Crystal & Symmetry & System & Theory & Cell volume per atom [Å^3/atom] \\
\hline
NaLuO2 & P63/mmc & +2% uniaxial strain along [1-100] & r2SCAN+rVV10 & 13.2 \\